Calculated properties

With DFT-HSE06, we obtain for MgZn7S7Se in P3m1 (keeping the CdZn7S7Se lattice) a theoretical band gap of 2.87 eV. Calculations on CrPt3Se8 in C2/m with HSE12s yield a net magnetic moment of 0.23 μB per atom. Calculations on TaIr in Pm-3m with DFT-PBEsol yield a reflectance at 589 nm of 53.74 %, a refractive index at 589 nm of 1.268, an extinction coefficient at 589 nm of 2.413, a refractive index at 193 nm of 1.615 and an extinction coefficient at 193 nm of 3.055. With SevenNet-l3i5 (machine-learned potential), we obtain for SrScNi2Ga2 in P-3m1 a formation energy of -0.52 eV per atom.